Relaxed structures from a DFT study of Al on Si's site near the interface of SiO2 on the polar faces of Al0.25Ga0.75N

They can include metastable forms and reference structures, such as a clean host or a free molecule. Learned potentials proposed many of the starting structures, and made any amorphous part.

A periodic cell (Al41Ga118H12N150O146Si65, net moment 1 μB), relaxed in HSE06:
532
Lattice="11.0371 11.4701 0 -11.9201 11.4701 0 0.8757 -0.6175 24.9292" pbc="T T T"
N -2.983 7.177 0.492
N -9.176 8.835 0.46
N 2.302 8.837 0.456
N -3.425 18.651 0.485
N -6.854 11.06 0.602
N 4.622 11.064 0.6
N -2.075 4.156 0.696
N 3.294 5.714 0.733
N 0.162 6.443 0.719
N -6.056 7.929 0.7
N 5.421 7.931 0.701
N -2.516 15.628 0.697
N 2.853 17.184 0.733
N -0.279 17.914 0.721
N -5.68 16.362 0.757
N 5.798 16.36 0.755
N -1.106 1.134 0.946
N 1.035 3.391 0.864
N -0.72 9.563 0.853
N -3.694 10.317 0.858
N 7.781 10.317 0.857
N -10.035 11.884 0.884
N 1.443 11.884 0.876
N -1.549 12.604 0.941
N -4.695 13.373 0.883
N 6.783 13.372 0.881
N 0.593 14.863 0.862
N -1.162 21.032 0.856
N -7.785 14.163 0.968
N 3.693 14.162 0.962
Ga -1.184 7.712 1.238
Ga -7.384 9.297 1.226
Ga 4.094 9.3 1.223
Ga -1.627 19.181 1.238
Ga -0.324 4.697 1.348
Ga -3.45 5.407 1.254
Ga 1.922 7.032 1.275
Ga -4.258 8.508 1.313
Ga 7.22 8.507 1.312
Al -10.423 10.063 1.289
Al 1.056 10.064 1.286
Ga -8.172 12.316 1.325
Ga 3.304 12.316 1.325
Ga -3.891 16.881 1.253
Ga 1.481 18.501 1.278
Ga -2.467 2.393 1.417
Ga 2.789 3.971 1.437
Al 5.019 6.171 1.385
Al -1.991 10.854 1.441
Al 9.487 10.853 1.441
Ga -5.126 11.552 1.358
Ga 6.351 11.552 1.359
Ga -2.908 13.864 1.416
Ga 2.347 15.441 1.436
Ga -0.765 16.168 1.35
Al 4.578 17.64 1.384
Al 0.594 1.653 1.47
Al 0.151 13.123 1.464
Ga -6.01 14.64 1.511
Ga 5.467 14.638 1.508
N -3.443 5.45 3.245
N -1.204 7.72 3.217
N -7.371 9.226 3.228
N 4.108 9.227 3.226
N 1.105 9.982 3.205
N -3.884 16.921 3.246
N -1.646 19.189 3.219
N 0.662 21.451 3.208
N 0.628 1.643 3.332
N -0.309 4.69 3.293
N 5.007 6.218 3.285
N 1.973 7.013 3.262
N -4.318 8.483 3.261
N 7.161 8.482 3.262
N -2.032 10.794 3.314
N 9.445 10.792 3.315
N -5.144 11.558 3.309
N 6.334 11.557 3.309
N -8.191 12.324 3.297
N 3.287 12.324 3.295
N 0.187 13.114 3.328
N -0.75 16.161 3.295
N 4.565 17.687 3.285
N 1.531 18.482 3.265
N 2.808 3.997 3.37
N -2.945 13.876 3.359
N 8.533 13.875 3.359
N -6.009 14.676 3.422
N 5.469 14.675 3.419
N 2.367 15.467 3.369
Ga 1.03 3.437 3.95
Ga -2.087 4.21 3.927
Al 3.263 5.75 3.913
Ga 0.165 6.482 3.877
Ga -2.964 7.221 3.895
Al -6.054 7.987 3.867
Al 5.425 7.988 3.867
Al 2.386 8.758 3.885
Ga -0.695 9.5 3.862
Ga -3.817 10.273 3.916
Ga 7.661 10.271 3.917
Ga -6.903 11.018 3.921
Ga 4.575 11.018 3.921
Ga -9.968 11.796 3.879
Ga 1.509 11.797 3.878
Ga -1.595 12.593 3.929
Ga 9.883 12.591 3.93
Ga -2.529 15.681 3.929
Al -5.598 16.447 3.924
Al 5.88 16.445 3.922
Al 2.821 17.219 3.914
Ga -0.277 17.952 3.881
Ga -3.405 18.691 3.899
Al 1.944 20.227 3.888
Ga -1.138 20.968 3.864
Ga -4.709 13.342 3.972
Ga 6.769 13.341 3.971
Ga -7.797 14.125 3.951
Ga 3.681 14.125 3.95
Ga 0.589 14.906 3.95
N 3.234 5.755 5.815
N -2.953 7.245 5.848
N -6.061 8.024 5.778
N 5.418 8.025 5.78
N 2.406 8.737 5.812
N -0.702 9.51 5.81
N -9.981 11.806 5.825
N 1.498 11.808 5.824
N -5.593 16.443 5.82
N 5.886 16.442 5.817
N 2.792 17.225 5.818
N 1.963 20.205 5.816
N -1.145 20.977 5.814
N 0.996 3.442 5.879
N -2.036 4.213 5.873
N 0.187 6.451 5.851
N -3.853 10.307 5.873
N 7.625 10.305 5.875
N -6.879 11.006 5.887
N 4.6 11.006 5.886
N -1.599 12.581 5.865
N 9.878 12.578 5.865
N -4.727 13.308 5.907
N 6.751 13.307 5.906
N -7.805 14.117 5.89
N 3.674 14.118 5.889
N 0.554 14.913 5.881
N -2.478 15.684 5.877
N -0.255 17.919 5.857
N -3.394 18.714 5.853
Al 1.928 6.981 6.42
Al -7.334 9.251 6.446
Al 4.144 9.252 6.448
Ga -2.045 10.778 6.444
Ga 9.433 10.776 6.446
Al 1.485 18.449 6.426
Ga 0.616 1.619 6.467
Ga 2.781 3.957 6.453
Al -0.294 4.695 6.451
Ga -3.397 5.463 6.514
Ga 5.012 6.247 6.499
Ga -1.174 7.742 6.457
Ga -4.301 8.506 6.493
Ga 7.176 8.504 6.497
Ga 1.057 10.029 6.451
Al -5.152 11.555 6.481
Al 6.326 11.554 6.481
Ga -8.22 12.308 6.476
Ga 3.259 12.308 6.475
Ga 0.176 13.09 6.469
Ga -2.936 13.866 6.455
Ga 8.542 13.865 6.453
Ga -6.022 14.656 6.486
Ga 5.457 14.656 6.485
Ga 2.339 15.427 6.454
Al -0.736 16.164 6.456
Ga -3.84 16.932 6.519
Ga 4.573 17.716 6.497
Ga -1.615 19.209 6.466
Ga 0.614 21.499 6.451
N -0.294 4.664 8.334
N 1.93 6.958 8.324
N -0.737 16.132 8.343
N 1.485 18.425 8.335
N 0.648 1.573 8.409
N 2.811 3.915 8.388
N -1.201 7.768 8.404
N -7.298 9.227 8.36
N 4.18 9.227 8.362
N 1.068 10.089 8.416
N -2.037 10.763 8.381
N 9.441 10.759 8.384
N -5.157 11.574 8.377
N 6.322 11.572 8.378
N -8.248 12.349 8.432
N 3.233 12.351 8.429
N 0.21 13.044 8.413
N -2.94 13.852 8.374
N 8.538 13.85 8.372
N -6.054 14.695 8.44
N 5.426 14.695 8.438
N 2.369 15.385 8.389
N -1.641 19.231 8.418
N 0.623 21.557 8.416
N -3.44 5.441 8.466
N 5.061 6.243 8.493
N -4.342 8.479 8.458
N 7.136 8.476 8.463
N -3.885 16.91 8.472
N 4.624 17.713 8.49
Ga 0.117 6.459 8.934
Ga 2.384 8.758 8.911
Al -7.803 14.142 8.932
Al 3.678 14.142 8.931
Ga 1.942 20.229 8.905
Ga 1.032 3.385 9.028
Ga -2.061 4.161 9.011
Ga 3.276 5.68 9.023
Ga -3.817 10.279 8.996
Ga 7.66 10.277 8.998
Ga -6.913 11.036 9.013
Ga 4.564 11.036 9.017
Al -9.969 11.832 9.033
Al 1.517 11.834 9.036
Ga -1.609 12.567 8.966
Ga 9.868 12.566 8.965
Ga -4.709 13.377 9.017
Ga 6.769 13.375 9.015
Ga 0.592 14.855 9.034
Ga -2.505 15.63 9.02
Ga 2.843 17.148 9.022
Ga -0.326 17.92 8.951
Ga -2.963 7.237 9.101
Al -6.052 8.005 9.143
Al 5.423 8.004 9.147
Ga -0.699 9.534 9.071
Al -5.602 16.418 9.131
Al 5.883 16.418 9.129
Ga -3.408 18.703 9.109
Ga -1.142 21.001 9.076
N 2.36 8.683 10.848
N -7.833 14.185 10.771
N 3.647 14.19 10.768
N 1.919 20.153 10.839
N -2.043 4.099 10.921
N 0.155 6.481 10.857
N -3.781 10.289 10.913
N 7.696 10.283 10.915
N -1.619 12.582 10.868
N 9.857 12.577 10.867
N -2.49 15.571 10.933
N -0.281 17.934 10.889
N 0.991 3.3 10.972
N 3.2 5.714 11.006
N -2.944 7.239 11.043
N -6.945 11.016 11.006
N 4.533 11.017 11.005
N -9.938 11.846 10.982
N 1.554 11.85 10.984
N -4.661 13.382 10.964
N 6.815 13.379 10.963
N 0.552 14.771 10.982
N 2.772 17.189 11.004
N -6.133 8.078 11.132
N 5.343 8.074 11.139
N -0.65 9.574 11.071
N -5.612 16.398 11.092
N 5.879 16.396 11.089
Al 1.445 18.417 11.148
N -3.387 18.701 11.054
N -1.092 21.037 11.08
Al 1.875 6.947 11.163
Al 0.545 1.532 11.544
Ga -0.28 4.665 11.514
Ga -2.043 10.828 11.535
Ga 9.433 10.825 11.536
Ga -5.124 11.582 11.51
Ga 6.354 11.578 11.509
Ga -8.133 12.453 11.45
Ga 3.36 12.462 11.476
Al 0.111 12.997 11.543
Al -2.894 13.83 11.548
Al 8.582 13.833 11.541
Ga -0.726 16.119 11.537
Ga 2.746 3.882 11.639
Al -7.537 9.327 11.64
Al 3.942 9.331 11.65
Ga -10.3 10.041 11.568
Ga 1.177 10.046 11.561
Ga -6.098 14.547 11.571
Ga 5.382 14.547 11.567
Ga 2.313 15.358 11.636
Ga -3.313 5.401 11.658
Ga -1.146 7.733 11.733
Ga -4.258 8.542 11.678
Ga 7.215 8.538 11.683
Ga -3.771 16.866 11.659
Ga -1.588 19.201 11.738
Ga 4.964 6.213 11.789
Ga 4.542 17.685 11.785
O -6.81 13.497 13.038
O 4.639 13.469 13.023
O -8.811 9.73 13.089
O 2.691 9.733 13.104
O -0.196 12.379 13.148
O 0.234 0.938 13.16
H 2.8 3.764 13.162
O -2.572 13.607 13.238
O 8.877 13.599 13.231
H 2.363 15.271 13.16
O -0.093 5.125 13.252
H -0.938 7.841 13.252
O -4.967 11.422 13.278
O 6.491 11.397 13.279
O -0.607 16.5 13.309
H -1.382 19.282 13.259
O -2.776 5.243 13.372
O -3.962 8.93 13.445
O -3.288 16.675 13.399
O 7.522 8.919 13.451
O 4.942 6.057 13.617
O 4.57 17.533 13.612
O -2.394 11.042 13.728
O 9.079 11.038 13.713
Si -1.598 12.541 13.943
Si 9.857 12.546 13.939
Si -3.983 10.421 14.033
Si 7.495 10.413 14.031
Si -1.39 5.218 14.186
Si -1.91 16.678 14.212
O 3.224 7.683 14.642
Si -6.689 13.804 14.636
Si 4.762 13.75 14.633
O 2.953 19.25 14.647
Si -8.453 9.338 14.678
Si 2.997 9.27 14.683
O -5.571 15.014 14.731
O 5.96 14.862 14.784
O 4.399 10.007 14.925
O -7.139 10.229 14.879
Si 4.09 6.343 14.952
Si 3.749 17.866 14.954
O -8.176 14.182 15.146
O 3.302 14.24 15.123
O -1.307 3.982 15.219
O 2.955 5.205 15.211
O -1.377 6.526 15.175
O 2.574 16.765 15.208
O -1.833 17.995 15.177
O -1.863 15.427 15.297
O -0.852 1.44 15.475
O -4.577 10.487 15.546
O 5.118 12.472 15.54
O -1.238 12.93 15.466
O 0.708 14.787 15.522
O 6.92 10.496 15.552
O -6.195 12.592 15.574
O 1.159 3.194 15.703
Si 2.683 3.73 15.817
O -9.579 9.551 15.817
O 1.88 9.559 15.814
Si 5.367 10.912 15.849
Si -6.099 11.002 15.846
Si 2.24 15.277 15.757
O -4.239 17.268 15.804
O -3.713 5.562 15.899
Si -4.791 15.742 15.948
Si -0.412 2.926 16.012
Si -0.786 14.401 16.035
Si 6.688 15.525 16.079
O 4.989 6.534 16.325
O -6.387 6.577 16.324
Si -2.522 6.643 16.291
Si -2.982 18.235 16.277
O -2.832 8.234 16.524
O 8.697 8.366 16.477
O -3.583 14.754 16.533
O -0.559 9.631 16.644
O -0.959 21.196 16.66
O 7.699 14.465 16.759
Si 0.966 9.388 17.16
O 5.486 15.726 17.151
O -5.865 15.778 17.155
Si 0.557 20.884 17.172
O -6.614 10.633 17.322
O 4.906 10.568 17.348
O 2.457 15.291 17.336
O 3.002 3.787 17.377
Si -2.003 9.364 17.359
Si 9.513 9.466 17.355
O -0.857 3.028 17.577
O -2.879 10.69 17.633
O 8.632 10.797 17.642
O -1.074 14.525 17.59
Si 5.591 5.79 17.669
O -2.01 6.157 17.747
Si 5.153 17.224 17.661
O -2.527 17.709 17.729
O 1.09 7.931 17.91
O 0.637 19.419 17.909
Si -2.407 2.961 18.094
O -9.999 10.542 18.25
O 1.433 10.532 18.229
Al -2.705 14.524 18.203
O -4.562 6.26 18.502
O 6.872 6.41 18.47
Si 3.135 4.599 18.744
O 4.404 5.604 18.731
Si 2.66 16.079 18.709
O 3.921 17.102 18.687
O -3.139 13.013 18.831
O -2.015 20.434 18.846
Si -3.048 5.773 18.93
O -1.573 8.889 18.852
Si -6.554 10.998 18.899
Si 4.939 11.001 18.904
O 8.426 13.075 18.921
Si -3.553 17.342 18.946
O 1.835 5.534 18.957
Si -3.459 11.48 18.961
Si 8.033 11.524 18.984
O 1.367 17.011 18.972
O -2.889 4.164 19.079
O 4.054 12.347 19.105
O -7.387 12.376 19.132
O -5.02 11.251 19.201
O 6.463 11.386 19.181
O -3.426 15.773 19.157
Si 1.387 7.056 19.269
Si 0.916 18.532 19.269
O 2.954 14.885 19.745
O 3.395 3.428 19.808
O -7.097 9.721 19.758
O 4.455 9.716 19.787
Si -10.221 11.109 19.767
Si 1.249 11.088 19.754
O 2.142 1.174 19.978
O 2.614 7.794 20.012
O 1.672 12.633 19.965
O 2.13 19.265 20.034
O 11.189 10.94 20.149
Si -8.302 13.328 20.086
Si 3.151 13.317 20.056
Si -1.512 9.83 20.181
Si 9.979 9.883 20.187
O -0.277 10.86 20.182
O -0.382 18.353 20.24
O -2.569 6.498 20.285
O 0.105 6.87 20.266
O -2.805 10.759 20.27
O 8.663 10.794 20.287
O -3.075 18.148 20.265
Si -8.244 9.095 20.719
Si 3.273 9.092 20.711
O -9.376 10.243 20.834
O 2.15 10.248 20.796
Si -1.752 18.649 21.041
Si -1.284 7.121 21.052
O -1.408 8.711 21.324
O -1.8 20.244 21.331
O -7.559 13.381 21.513
O 3.91 13.374 21.479
O -6.131 11.222 22.109
O 5.345 11.225 22.102
O -7.845 8.656 22.239
O 3.64 8.65 22.237
O -1.845 17.947 22.533
O -1.383 6.46 22.561
Si -6.666 12.638 22.609
Si 4.8 12.644 22.589
O 5.36 4.203 23.242
O -5.333 8.638 23.182
O 6.139 8.645 23.19
O 4.918 15.678 23.238
O 0.001 4.289 23.302
O 1.564 7.315 23.265
O -0.447 15.773 23.299
O 1.12 18.787 23.268
O -1.264 1.923 23.394
O -2.694 4.104 23.4
O 2.763 4.704 23.359
O -4.077 6.259 23.409
O 7.395 6.264 23.407
O -5.478 13.417 23.393
O -1.707 13.4 23.394
O 5.992 13.421 23.371
O -3.135 15.586 23.406
O 2.321 16.175 23.359
O 1.554 0.874 23.528
Ga -5.454 10.376 23.538
Ga 6.021 10.386 23.537
O 1.106 12.345 23.523
O 4.677 6.616 23.561
O -2.744 8.332 23.576
O 8.731 8.338 23.567
Si 2.711 8.379 23.557
O -1.139 10.349 23.65
O -3.712 10.907 23.597
O 7.765 10.911 23.594
O 4.237 18.088 23.562
Si 2.269 19.849 23.562
Ga 1.202 5.573 23.692
Si -2.52 6.747 23.68
O -9.451 9.865 23.697
O 2.031 9.867 23.683
O 10.339 10.352 23.66
O -7.788 12.136 23.747
O 3.681 12.147 23.731
Ga -4.897 15.193 23.732
Ga 6.579 15.191 23.731
Ga 0.761 17.046 23.694
Si -2.968 18.221 23.669
Si -1.264 3.465 23.809
Si -1.707 14.942 23.809
Ga -0.192 0.595 23.896
Si 4.211 5.08 23.861
Si -5.325 7.236 23.854
Si 6.149 7.24 23.855
Ga -0.64 12.065 23.888
Si 3.769 16.552 23.861
Si -2.61 9.854 24.018
Si 8.865 9.857 24.019
Si 2.284 11.419 24.046
Si -9.191 11.417 24.055
H 1.939 2.753 24.77
H 0.101 9.044 24.763
H -3.859 12.727 24.789
H 7.625 12.724 24.786
H 1.498 14.226 24.768
H -0.341 20.514 24.766
H -6.813 13.582 24.885
H 4.66 13.577 24.879
